DFT results

aluminum nitride, silicon–carbon complex (Si_Al–C_N), charge +1, spin 1/2, about Cs symmetry, nucleus: Al with 3 N at 1.86 to 1.87 Å and 1 C at 2.11 Å, 2.11 Å from the atom with the most spin / hybrid DFT (HSE06) (remark: the isotropic part lacks core polarization) / principal ²⁷Al hyperfine coupling of smallest magnitude 1.64 MHz / principal ²⁷Al hyperfine coupling of second-largest magnitude 2.15 MHz / largest-magnitude principal value of the ²⁷Al hyperfine tensor 49.1 MHz